With r2SCAN meta-GGA, we obtain for CaAg₅In (space group I4̄m2) a bulk modulus of 77 GPa.
With r2SCAN meta-GGA, we obtain for PbAu₃O₆ (space group C2/m) a bulk modulus of 80 GPa.
With r2SCAN meta-GGA, we obtain for Sc2OsRh (space group Fm-3m) a bulk modulus of 163 GPa.
Calculations on ZrSe₂S (space group P2₁/m) with r2SCAN+rVV10 yield a bulk modulus of 41 GPa.
Calculations on TiGaSi (space group Cmcm) with r2SCAN meta-GGA yield a bulk modulus of 126 GPa.
With r2SCAN+U, we obtain for Mg₂MnNb₂O₈ (space group C2/c) a bulk modulus of 143 GPa.
Calculations on Mg₂Pt₂Ga (space group P3̄m1) with r2SCAN meta-GGA yield a bulk modulus of 114 GPa.
Calculations on CuVO₃ (space group C2/c) with r2SCAN meta-GGA yield a bulk modulus of 30 GPa.
With r2SCAN meta-GGA, we obtain for orthorhombic beta-lithium aluminate a bulk modulus of 100 GPa.
With r2SCAN meta-GGA, we obtain for Zr₆Ni₁₆Al₇ (space group Fm3̄m) a bulk modulus of 170 GPa.
Calculations on La₂FeCrO₆ (space group P2₁/c) with r2SCAN+U yield a bulk modulus of 180 GPa.
With r2SCAN+rVV10, we obtain for CrGa₁₅Bi₈P₈ (space group C2) a bulk modulus of 61 GPa.
Calculations on TaFeB (space group P6̄2m) with r2SCAN meta-GGA yield a bulk modulus of 264 GPa.
With r2SCAN+rVV10, we obtain for Ca₂Cu₃Zn₂ (space group Cmcm) a bulk modulus of 67 GPa.
With r2SCAN meta-GGA, we obtain for TaNbO₄ (space group I4₁) a bulk modulus of 207 GPa.
Calculations on Ag2CdSiS4 (space group Pc) with r2SCAN meta-GGA yield a bulk modulus of 60 GPa.
Calculations on Zn2SnGeAs4 (space group I-4) with r2SCAN meta-GGA yield a bulk modulus of 66 GPa.
Calculations on Mo₃Rh₄ (space group Cmcm) with r2SCAN meta-GGA yield a bulk modulus of 289 GPa.
With r2SCAN meta-GGA, we obtain for Sr₂CuAl₇ (space group I4/mmm) a bulk modulus of 63 GPa.
Calculations on Zn₇Ta₈VO₂₈ (space group P1) with r2SCAN meta-GGA yield a bulk modulus of 124 GPa.
Calculations on Li₂BaAu₃ (space group Cmcm) with DFT (PBEsol) yield a bulk modulus of 40 GPa.
Calculations on Ba₂NdAlO₅ (space group P2₁) with r2SCAN+rVV10 yield a bulk modulus of 69 GPa.
With r2SCAN+U+rVV10, we obtain for Ni₇SnO₁₆ (space group P3̄m1) a bulk modulus of 83 GPa.
With DFT (PBEsol), we obtain for Ta₁₁RuSi₂₄ (space group C2) a bulk modulus of 198 GPa.